Simulation summary

| Formula | Symmetry | Case | Theory | Remark | ΔE_f [eV per atom] | measured |
|---|---|---|---|---|---|---|
| CuSiO3 | Pmma | sheet, 1 layer | SevenNet-l3i5 (machine-learned potential) | not the ground state; doubtful: it includes the strain energy of another functional's geometry | -1.8 | - |
| CaSO4 | F-43m | - | PBE+D4 | doubtful: it includes the strain energy of another functional's geometry | -2.2 | CaSO4 (anhydrite, Cmcm): formation enthalpy -342.4 kcal/mol (298 K) |
| Sn5Ge3Si2 | R3m | - | PET-OMat-S (machine-learned potential) | - | 0.1 | - |
| Bi3SbSe3Te3 | Pm | atomically thin sheet, 1 layer | PBE+D3(BJ) | - | -0.2 | - |